Simulation summary

| compound | space group | system | functional | remark | result |
|---|---|---|---|---|---|
| NiIr$_{5}$La$_{8}$ | #82 | $\mathrm{V_{Ir}}^{×}$ (site 1 of 2), 28 atoms per supercell, pure elements as reference | HSE06 | doubtful: it includes the strain energy of another functional's geometry | ΔE$_{f}$ 1.01 eV |
| BiCu$_{2}$O$_{4}$ | #15 | $\mathrm{Te_{Bi}}$, substitution level 1/4 | r2SCAN | - | a-axis length 8.217 angstrom; unit-cell parameter b 9.784 angstrom; unit cell dimension c 5.694 angstrom; average distance from the dopant site to its 8 nearest neighbors 2.370 angstrom; per-atom volume change ΔV/V$_{0}$ -0.715 % |